DFT results

Crystal & Case & Method & Remark & Result \\
\hline
1L MgCl₂ on 1L ZrS₂ with parallel alignment and AbC-AbC stacking order & anion positions in capital letters, lowest plane first, strained to remove the lattice mismatch & LDA & not checked against measurements & interlayer spacing between the facing atomic planes 2.897 Å; electrostatic potential step (vacuum above minus below) 136.0 mV; interlayer shear mode of rigid layers 21.8 cm-1; interlayer breathing mode of rigid layers 43.5 cm-1 \\
Mg-substituted AlAs (F-43m, Al-site dopant fraction 6.25%, dopant concentration 1.4×10²¹ cm⁻³) & neutral dopants in a periodic supercell, undoped r2SCAN lattice parameters, without SOC & TASK on r2SCAN geometries & not checked against measurements & band velocity relative to the undoped band's (corrected for the array's band folding, at the Fermi surface) 0.92; spectral weight kept by the unfolded band (at the Fermi surface) 76 %; share of the band on Mg (at the Fermi surface) 1.4 %; share of the band on the replaced atom before doping (at the Fermi surface) 1.0 % \\
a shorted capacitor of polar (Pca21) Hf0.5Zr0.5O2 (111) between Rh(111) electrodes & 6 cation planes thick, ordered alloy, fcc Rh strained to fit the film, abrupt single-domain model, polarization counted from cubic fluorite, with 1 O added for each outermost cation at its top interface, polarized toward the top interface, at the interface that the polarization points toward & r2SCAN+rVV10 & not checked against measurements & distance from the film's outermost cations to the electrode's first plane 3.46 Å; buckling of the electrode's first plane 0.35 Å; Bader charge of the nearer half of the electrode 5.90 e/nm²; mean Bader charge of the film's outermost O -1.10 e; greatest height of the film's O beyond its outermost cations 2.27 Å \\
hafnon (hafnium silicate) & complex of a La-on-Hf substitution and an O vacancy (La_Hf–V_O), charge +2, spin 1/2, about C1 symmetry, nucleus: O with 1 Si at 1.60 Å, 1 Hf at 2.13 Å and 1 La at 2.43 Å, 2.41 Å from the atom with the most spin & HSE06 & the defect's images may have set the spin's place & principal ¹⁷O hyperfine value (smallest in size) 10.6 MHz; principal ¹⁷O hyperfine value (middle in size) 10.8 MHz; principal ¹⁷O hyperfine value (largest in size) -38.2 MHz; core-polarization part of the isotropic ¹⁷O hyperfine coupling 13.7 MHz \\
chlorine-terminated Si₀.₅Ge₀.₅ (100) in the 2×1 reconstruction with singly capped dimer atoms & one impact of a neutral 50 eV Ar atom, at 75° polar incidence onto a 0 K slab, trajectory passing 1.96 Å from Cl 2.0 Å over the top and 1.78 Å from Cl 1.9 Å over the top, depths measured from the host's highest atom, positive downward, negative above & r2SCAN molecular dynamics & one trajectory, not a mean & kinetic energy of the projectile (at 0.8 fs) 50.02 eV; kinetic energy of the projectile (at 5 fs) 50.04 eV; kinetic energy of the projectile (at 9.2 fs) 50.07 eV; kinetic energy of the projectile (at 13.4 fs) 50.11 eV; kinetic energy of the projectile (at 17.6 fs) 50.14 eV; kinetic energy of the projectile (at 21.7 fs) 50.16 eV \\
Ag(111)-supported Ti6 cluster & - & r2SCAN+rVV10 & this method missed its lab check; reactions weren't searched for, so a lower one may exist & energy of a form that breaks surface bonds, relative to the lowest intact form -1.09 eV \\
gaseous LaH(NMe2)2 & name: bis(dimethylamido)hydridolanthanum & ωB97M-V without VV10//ωB97X-D3(BJ) & not checked against measurements & mean static electronic polarizability 19.2 Å³ \\
amorphous In-Ga oxide (In:Ga = 1:1) & Ga atom (bonded to 5 O; to 4 O without the defect; 3.53 Å from the defect) at an O vacancy (charge +2; the missing O was bonded to 1 In and 2 Ga; nearest metals In at 2.4 Å, Ga at 2.9 Å, In at 3.3 Å, Ga at 3.4 Å and Ga at 3.5 Å) & HSE06 on r2SCAN geometries & such values missed their lab check; a learned potential made the glass; includes a lasting rearrangement of the glass & quadrupole coupling C_Q of ⁷¹Ga -18.8 MHz \\
a regular Si-O bond near the interface of amorphous Al2O3 on amorphous SiO2 & 0.4 Å into the amorphous Al2O3 from interface 1, total charge 0, reaction: among the atoms of Si-O + a free H atom, a step that breaks Al-O, Al-O and Al-O and forms Al-O and O-H & r2SCAN + harmonic transition-state theory & one path at one site in one model; a more direct path may be much lower; only H's modes are counted, with one too many at the saddle; no tunnelling; not checked against measurements & kinetic isotope effect on the forward rate, hydrogen over deuterium (at 125 °C) 0.7; kinetic isotope effect on the forward rate, hydrogen over deuterium (at 400 °C) 0.9; kinetic isotope effect on the reverse rate, hydrogen over deuterium (at 125 °C) 3.7; kinetic isotope effect on the reverse rate, hydrogen over deuterium (at 400 °C) 2.0 \\
AlN(101̄0) with one OH on each top Al and one H on each top N & recoil ejection of Al(OH) from the surface, 0.93 nm² cell, 0 K, initial velocity along the outward normal given to the whole Al(OH) unit, which is anchored by 3 Al-N bonds and whose Al sits 2.16 Å below the top atom & r2SCAN & not checked against measurements & frozen-atom removal energy (to take neutral Al(OH) far away with every atom frozen) 9.78 eV \\
the aqueous cleavage of the Si-Si bond of SiH(OH)-SiH2 in the ring SiH(OH)(SiH2)5 (a cluster model of amorphous silicon) by F⁻ & 3 further explicit waters, etchant at 1 mol/L, associative path & PBE0-D3(BJ)/SMD//B3LYP-D4 & this method missed its lab check; no saddle was found, so a constrained structure stands in for it & Gibbs energy of the second transition state relative to the separated reactants (Si-Si breaks, 25 °C) 51.9 kJ/mol \\
clean Ni(111) single-crystal surface & ordered monolayer of the phosphonic acid C12H11O3P (R-PO(OH)2 → RPO3H* + ½ H2, R = biphenyl-4-yl), packing density 3.21 molecules/nm², 1 per supercell & rev-vdW-DF2 & this kind of calculation missed its lab check; such changes were mostly too negative & change in work function on coating -1.22 eV \\